At the RPBE ΔSCF on r²SCAN+rVV10 geometries level, a C atom (bonded to 2 H, C and S) of intact adsorbed BuSH on clean Mo(110) surface (adsorption density 0.89 nm⁻²) (remark: its lab check passed, but had no case like this; at best metastable, as a reacted form is lower) shows a core-level C 1s binding energy (from the Fermi level, calibrated to one measured line) of 285.08 eV.
According to r²SCAN ΔSCF on r²SCAN+rVV10 geometries, a C atom (bonded to 3 H and N; one of 2 alike) of intact adsorbed HNMe2 on hydroxylated monoclinic HfO2(-111), with 2.3 terminal OH and 2.3 bridging OH per nm² (coverage 0.76 per nm²) (remark: its lab check passed, but had no case like this) has a core-level C 1s binding energy (from the vacuum level of the adsorbate-free surface, calibrated to one measured line) of 290.61 eV.
At the HSE06 ΔSCF on r²SCAN+rVV10 geometries level, a C atom (bonded to 3 H and C; one of 2 alike) of intact adsorbed AlMe2(OiPr) on amorphous SiO2 with 4.1 OH per nm² (coverage 0.69 per nm²) (remark: its lab check passed, but had no case like this; one small patch, and a learned potential made the glass; the surface is metastable, as it has a lower form; at best metastable, as a reacted form is lower) shows a core-level C 1s binding energy (from the vacuum level of the adsorbate-free surface, calibrated to one measured line) of 290.59 eV.
At the r²SCAN ΔSCF on r²SCAN+rVV10 geometries level, a C atom (in C2H6Al; bonded to 3 H and Al, and to Zn of the surface) of reacted AlMe3 (split into C2H6Al (on O and Zn) and CH3 (on In)) on bare a-InGaZnO₄ (adsorption density 0.86 nm⁻²) (remark: its lab check passed, but had no case like this; one small patch, and a learned potential made the glass; other products may be lower) shows a core-level C 1s binding energy (from the vacuum level of the adsorbate-free surface, calibrated to one measured line) of 290.05 eV.
At the r²SCAN ΔSCF on r²SCAN+rVV10 geometries level, a C atom (bonded to 3 H and Si; one of 3 alike) of intact adsorbed SiMe3(NMe2) on OH-terminated m-ZrO₂(1̄11) (4.5 bridging OH nm⁻²) (adsorption density 0.75 nm⁻²) (remark: its lab check passed, but had no case like this; a bond of the surface opens) shows a core-level C 1s binding energy (from the vacuum level of the adsorbate-free surface, calibrated to one measured line) of 289.19 eV.
According to PBEsol ΔSCF on r²SCAN+rVV10 geometries, a C atom (bonded to H and 2 C, and to W of the surface; one of 3 alike) of intact adsorbed aniline on clean W(110) surface (adsorption density 0.88 nm⁻²) (remark: its lab check passed, but had no case like this) has a core-level C 1s binding energy (from the Fermi level, calibrated to one measured line) of 284.32 eV.
At the r²SCAN ΔSCF on r²SCAN+rVV10 geometries level, a C atom (bonded to 2 H and 2 C; one of 2 alike) of intact adsorbed BuSH on 0.25 ML O(hcp)/Ru(0001)-(2×2) (adsorption density 0.99 nm⁻²) (remark: its lab check passed, but had no case like this; the hole is probably overscreened in this small cell) shows a core-level C 1s binding energy (from the Fermi level, calibrated to one measured line) of 284.77 eV.
According to RPBE ΔSCF on r²SCAN+rVV10 geometries, a C atom (bonded to 3 H and Ga) of intact adsorbed GaMe on clean Cu(111) surface (adsorption density 1.14 nm⁻²) (remark: its lab check passed, but had no case like this; the hole is probably overscreened in this small cell) has a core-level C 1s binding energy (from the Fermi level, calibrated to one measured line) of 283.96 eV.
According to HSE06 ΔSCF on r²SCAN+rVV10 geometries, a C atom (in C2H5; bonded to 2 H and C, and to Al of the surface) of reacted ZnEt2 (split into C2H5Zn (on O) and C2H5 (on Al)) on bare (0001) surface of α-Al₂O₃ (adsorption density 0.73 nm⁻²) (remark: its lab check passed, but had no case like this; other products may be lower) has a core-level C 1s binding energy (from the vacuum level of the adsorbate-free surface, calibrated to one measured line) of 287.79 eV.
At the r²SCAN ΔSCF on r²SCAN+rVV10 geometries level, a C atom (bonded to H and 2 C) of gaseous N,N'-dimethyl-2,4-pentanediimine (enamine) (Hnacnac) (isolated, in vacuum) shows a core-level C 1s binding energy (from the vacuum level, calibrated to one measured line) of 288.93 eV, a core-level C 1s binding-energy shift (relative to C bonded to 4 H in gaseous CH4) of -1.91 eV, an initial-state part of the C 1s shift (relative to C bonded to 4 H in gaseous CH4) of -0.35 eV and a final-state (screening) part of the C 1s shift (relative to C bonded to 4 H in gaseous CH4) of -1.56 eV.
According to RPBE ΔSCF on r²SCAN+rVV10 geometries, a C atom (bonded to 3 H and N; one of 4 alike) of intact adsorbed SiMe2(NMe2)2 on pristine TiN (100) facet (adsorption density 0.86 nm⁻²) (remark: its lab check passed, but had no case like this; the hole is probably overscreened in this small cell) has a core-level C 1s binding energy (from the Fermi level, calibrated to one measured line) of 287.01 eV.
At the r²SCAN ΔSCF on r²SCAN+rVV10 geometries level, a C atom (bonded to 3 H and C; one of 2 alike) of intact adsorbed iPrOH on pristine NiSi(010) in the Pnma setting with b as the smallest lattice parameter (adsorption density 0.89 nm⁻²) (remark: its lab check passed, but had no case like this; the thin slab distorts; the surface is metastable, as it has a lower form; the hole is probably overscreened in this small cell) shows a core-level C 1s binding energy (from the Fermi level, calibrated to one measured line) of 285.51 eV.
At the HSE06 ΔSCF on r²SCAN+rVV10 geometries level, a surface C atom (bonded to 3 H, and to C of the adsorbate; 2.1 Å above the adsorbate-free surface's top heavy atom) beside reacted CO2 (turned into C2H3O2 (with CH3 from the slab, on Si)) on Si(111), with one CH3 on each top Si atom (coverage 0.87 per nm²) (remark: other products may be lower) shows a core-level C 1s binding energy (from the vacuum level of the adsorbate-free surface, calibrated to one measured line) of 289.80 eV.
According to PBEsol ΔSCF on r²SCAN+rVV10 geometries, a C atom (in CH3; bonded to 3 H, and to Si of the surface) of reacted AlMe3 (split into C2H6Al (on Ge and Si) and CH3 (on Si)) on clean Si₀.₅Ge₀.₅(100)-p(2×2) with buckled dimers (adsorption density 0.82 nm⁻²) (remark: its lab check passed, but had no case like this; one random arrangement of the alloy; other products may be lower) has a core-level C 1s binding energy (from the vacuum level of the adsorbate-free surface, calibrated to one measured line) of 288.83 eV.
At the PBEsol ΔSCF on r²SCAN+rVV10 geometries level, a C atom (bonded to 2 C and 2 Co) of intact adsorbed dicobalt hexacarbonyl tert-butylacetylene on Ir(111) surface with a 1/4 ML (2×2) oxygen overlayer in fcc hollow sites (adsorption density 0.98 nm⁻²) (remark: its lab check passed, but had no case like this; at best metastable, as a reacted form is lower) shows a core-level C 1s binding energy (from the Fermi level, calibrated to one measured line) of 284.20 eV.
At the HSE06 ΔSCF on r²SCAN+rVV10 geometries level, a C atom (in C9H10O2Ru; bonded to O and Ru, and to N of the surface) of reacted RuCpEt(CO)2 (inserted into a surface Si-N bond) on amorphous Si₃N₄ with areal densities of 4.3 × 10¹⁴ NH₂/cm² and 4.3 × 10¹⁴ NH/cm² (adsorption density 0.86 nm⁻²) (remark: its lab check passed, but had no case like this; one small patch, and a learned potential made the glass; the surface is metastable, as it has a lower form; other products may be lower) shows a core-level C 1s binding energy (from the vacuum level of the adsorbate-free surface, calibrated to one measured line) of 290.71 eV.
According to r²SCAN ΔSCF on r²SCAN+rVV10 geometries, a C atom (bonded to 3 H and O) of intact adsorbed MeOH on bare Rh(111) (coverage 1.01 per nm²) has a core-level C 1s binding energy (from the Fermi level, calibrated to one measured line) of 286.17 eV.